## Σ51 (117)[1-10] symmetric tilt grain boundary in CsCl-type RuAl
r2SCAN + Landauer transport results
remark: this method missed its lab check on pure metals' clean boundaries
specific resistance, ↑ spin channel only: 1.30 fΩ m²
spin-down specific resistance: 1.41 fΩ m²

## ~7 Å melt-quenched RuO2 barrier between hcp Ru(0001) contacts, lowest-energy structure of 3 small-cell samples, stack written from bottom to top, close-packed directions parallel
LDA + Landauer transport results
remark: the same calculation in r2SCAN missed its lab check on sharp joins of pure metals; a learned potential made the glass; the film has reacted with the leads; its magnetic state is unsure
specific resistance, ↑ spin channel only: 4.70 fΩ m²
spin-down specific resistance: 4.70 fΩ m²

## hcp Ru (11-23)[1-100] symmetrical tilt grain boundary containing Mn, substituted for Ru, areal solute concentration 3.63 atoms/nm²
LDA + Landauer transport results
remark: the same calculation in r2SCAN missed its lab check on pure metals' clean boundaries; what a magnetic solute adds depends strongly on the functional; may not be converged
specific resistance, ↑ spin channel only: 1.22 fΩ m²
spin-down specific resistance: 1.28 fΩ m²

## Mn at the (221)[1-10] Σ9 STGB of fcc Cu, substituted for Cu, areal solute concentration 1.3 atoms/nm²
r2SCAN + Landauer transport results
remark: this method missed its lab check on pure metals' clean boundaries; the functionals differ widely on the added resistance; what a magnetic solute adds depends strongly on the functional; may not be converged
specific resistance, ↑ spin channel only: 0.490 fΩ m²
spin-down specific resistance: 0.566 fΩ m²